Computed values

r2SCAN+D3(BJ)-ATM predicts that tetragonal Ca₄ClF₃At₄ in I4̄2m, no. 121 (remark: doubtful: the cell and its end members may not have kept one structure) has an enthalpy of mixing ΔH_mix from the P4/nmm end members CaFAt and CaClAt of 49.71 meV per atom.
HSE06+D3 gives tetragonal Ca₂ClFAt₂ in P4̄m2, no. 115 (remark: doubtful: the cell and its end members may not have kept one structure) an enthalpy of mixing ΔH_mix from the P4/nmm end members CaFAt and CaClAt of 92.47 meV per atom.